Calculated properties

α-quartz SiO2, Zr-vacancy pair (Zr_Si–V_O), charge -1, spin 1/2, about C1 symmetry, nucleus: O with 2 Si at 1.59 to 1.68 Å, 3.81 Å from the atom with the most spin; r2SCAN on HSE06 geometries; ¹⁷O C_Q -4.78 MHz; Voronoi spin population of the atom 0.018 electrons
bare Cu(111) surface, F atom (bonded to C; one of 3 alike) of intact adsorbed CF3, θ = 1.14 nm⁻²; r2SCAN+rVV10; r(F-C) 1.37 angstrom; vertical distance above the highest heavy atom of the adsorbate-free surface 2.6 angstrom